According to MACE-MPA-0 (machine-learned potential), Y2ZrO5 [Pnma, orthorhombic] has an arithmetic mean of the Voigt and Reuss shear moduli of 54.32 GPa, a Young's modulus E in the Hill approximation of 140.8 GPa, a Poisson's ratio (Voigt–Reuss–Hill average) of 0.296, a v_L (polycrystal) of 6.192 km s⁻¹, a polycrystalline shear wave velocity of 3.333 km s⁻¹ and a Debye characteristic temperature from elastic data of 451.0 K.
At the LDA (VWN) level, a sheet of GeSSe (on the lattice of SnSSe) shows an electron effective mass of 0.31 m_e.